Simulation summary

Q: What does r2SCAN give for orthorhombic Ag1 Sb1 Te1 [Pnma]?
A: The volume is 33.3 Å^3/atom.

Task: estimate the r2SCAN result for ScTi2NiO6 [R3].
Answer: volume 10.6 Å^3/atom

Q: What does LDA give for InAl3PSb3 [R3m]?
A: The formation enthalpy is -0.19 eV/atom.

Task: estimate the r2SCAN result for rhombohedral Cu3 F3 O3 Te1 [R3].
Answer: volume 12.3 Å^3/atom